Simulation summary

PBEsol gives a single Ti adatom on V(110) a d_min(adatom–V) at the lowest-energy adsorption site of 2.08 Å, a had at the global-minimum site (zero at the clean surface's outermost atom) of 1.75 Å, a Bader charge at the most stable site of 0.35 e and an abs(μ_spin) on the adatom (Hirshfeld, lowest site) of 0.00 Bohr magnetons.
PBEsol predicts that the band of the wag of NH2 bonded to Hf and Si (the 3rd highest in wavenumber of 3 such; one mode per cell) at the reacting site before the step N-H* + N-HfCl3* → (N)2HfCl2* + HCl (earlier: HfCl4 binds at N-H and loses Cl as HCl) on β-Si3N4(0001) with 6.0 NH2/nm² and 6.0 NH/nm² (1.5 nm² surface cell) (remark: not checked against measurements; less sure, as it couples to atoms that were held) has an integrated IR absorption intensity per cell, polarised along the surface normal of 16 km/mol.
HSE06 gives the Y-vacancy pair (Y_Hf–V_O) in HfO2 (hafnium oxide) in #29 (minimum-energy configuration at every charge state) (remark: not checked against measurements) a P_min (q = -1, EF at VBM), lowest principal value of the elastic dipole tensor Pij (P > 0 for expansion) of 3.9 eV, an intermediate principal component of the defect elastic dipole in charge state -1, Fermi energy at the valence-band maximum, positive for a defect that expands the host of 6.6 eV and a largest elastic dipole eigenvalue at charge -1, Fermi energy at the valence-band maximum (positive if the lattice expands) of 10.1 eV.
TASK on r2SCAN geometries gives silicon-doped cubic-phase SrTiO3 (Pm-3m) (Si on 3.7% of Ti sites, 6.2×10²⁰ Si atoms per cm³) (non-SOC calculation, ordered array of neutral impurities, host at its undoped r2SCAN lattice constants) (remark: not checked against measurements) a number of mobile carriers per dopant in the bands of the host of 0.00.
r2SCAN predicts that antipolar orthorhombic (Pbca) ZrO2 co-doped with 3.12 cat.% Zn and 3.12 cat.% Mo (σ = 0, single SQS configuration, Zr30ZnMoO64) (remark: not checked against measurements) has a min(apc, bpc, cpc) of 5.037 Å, a median of the three pseudocubic lattice parameters of 5.093 Å and a longest pseudocubic lattice constant of 5.257 Å.
HSE06 on r2SCAN geometries predicts that an In atom (bonded to 6 O; 3.94 Å from the defect) at interstitial H (charge +1; as a hydroxyl; nearest metals In at 2.7 Å, In at 2.7 Å, In at 2.7 Å, In at 3.2 Å and In at 3.8 Å) in amorphous In2O3 (remark: such values missed their lab check, which had only other elements; a learned potential made the glass; the structure isn't a minimum in HSE06) has a ¹¹⁵In quadrupole coupling C_Q (eQV_zz/h) of 195 MHz.
r2SCAN+rVV10 gives the reaction H* → H(g) (desorption of a radical) at a surface Ga atom on otherwise unpassivated GaP(110) surface (adjacent to a bare phosphorus site, in-plane cell area 1.25 nm²) (remark: not checked against measurements) a calculated desorption energy of 1.57 eV.
RPBE//rev-vdW-DF2 gives Cl loss from adsorbed SiCl2 to give SiCl* and Cl* on the Co/Si termination of CoSi(100) after preadsorption of 10.2 O atoms nm⁻² (supercell area of 1.17 nm²) (remark: the saddle has no imaginary mode on a rigid slab; the surface itself rearranges; counts from the reactant's rearranged layer; may include a further rebuilding of the surface; the top lies below the separated reactants or products) a transition-state energy relative to that on the clean surface, both referenced to the gas phase of 0.17 eV.
harmonic transition-state theory on rev-vdW-DF2 gives the reaction Co(cyclo[C(CHCH3)CHCHCHCH])* → Co* + cyclo[C(CHCH3)CHCHCHCH]* on Co/Si-terminated CoSi2(110) (remark: this method missed its lab check on barriers; the surface itself rearranges) a decadic logarithm of the forward rate coefficient in s⁻¹ at 200 °C of 7.5, a decadic logarithm of the forward rate coefficient in s⁻¹ at 300 °C of 8.8 and a decadic logarithm of the forward rate coefficient in s⁻¹ at 400 °C of 9.6.
r2SCAN predicts that substitutional Au on the Si site near the interface in the HfO2/SiO2/Si0.75Ge0.25(001) stack, Si0.75Ge0.25 strained to Si (3.0 Å into the Si0.75Ge0.25 from interface 1, its upper (001) face against SiO2) (remark: one site in one model; one charge is only metastable) has a Fermi level position above the Si0.75Ge0.25 VBM where the stable charge state changes between -1 and -2 of 0.61 eV.
RPBE on r2SCAN geometries gives vacancy-mediated Mn diffusion in TaN (tantalum nitride) in #189 (substituting for Ta, as a complex with a vacant Ta site) (remark: not checked against measurements; may not be converged with the cell's size) an Eb(solute–vacancy), with Eb > 0 for attraction of -0.32 eV.
r2SCAN+rVV10 gives the clean In0.5Ga0.5As(110) surface after uptake of 16.5 Cl atoms/nm² (1.46 nm² supercell) (remark: a rebuilt layer, which a real surface needn't reach; the alloy is an ordered stand-in; this method missed its lab check on level shifts) a vacuum level offset between the modified and unmodified surfaces (modified minus unmodified), referenced to the bulk-like region of the slab of 1.94 eV.
PBEsol on rescaled r2SCAN geometries predicts that a substrate-free layer, 1.05 nm thick, parallel to the (10-11) plane of Re (rhenium) in #194 (10 atomic layers thick, both Re surface layers 0.35 Å above the subsurface layer as cut, current in the [11-2-3] direction at 300 K) (remark: not checked against measurements) has a ballistic conductance per width G/W at -0.2 eV relative to the Fermi level of 11.8 G₀/nm, a ballistic conductance per width G/W at -0.1 eV relative to the Fermi level of 10.7 G₀/nm, a ballistic conductance per width G/W at +0.1 eV relative to the Fermi level of 8.92 G₀/nm and a ballistic conductance per width G/W at +0.2 eV relative to the Fermi level of 11.3 G₀/nm.
PBEsol predicts that the band of the Si-As stretch of AsH2 bonded to Si (mixed with the motion of the slab's own bonds; one mode per cell) at the reacting site after the step AsH3(g) → AsH2* + H* (at the two atoms of one dimer (bare Si and bare Sn)) on clean (2 × 1) Si(001) surface (2.4 nm² surface cell) (remark: the product may have lower forms; less sure, as it couples to atoms that were held) has a harmonic vibrational frequency of 389 1/cm.
HSE06 gives an Os substitutional on Ti (Os_Ti) in antiferrodistortive strontium titanate (charge -1, spin 1/2, about C4h symmetry, nucleus: O with 1 Ti at 1.85 Å, 1 Os at 2.02 Å and 4 Sr at 2.77 to 2.80 Å, 2.02 Å from the atom with the most spin, mean of 2 alike) (remark: some of the distortion may be the host's own) an isotropic ¹⁷O hyperfine constant A_iso of -0.68 MHz, a ¹⁷O anisotropic HFCC A_aniso (A∥ = A_iso + 2A_aniso) of 0.91 MHz, a ¹⁷O quadrupole coupling constant of -2.91 MHz, an asymmetry parameter of the electric-field-gradient (EFG) tensor of 0.00, an atomic spin population (Voronoi partitioning) of 0.008 electrons and an atomic p spin population ρp (PAW sphere) of 0.006 electrons.
PBEsol predicts that a 4-atom Sb nanocluster on W(110) with O occupying threefold hollows in a (2×1) superstructure at 50% of a monolayer (no reaction with the surface) (remark: the same calculation in r2SCAN+rVV10 missed its lab check; a larger cell may hold a lower, longer shape; the flat form isn't level) has a heaped or upright minus flat-lying energy difference of 0.91 eV.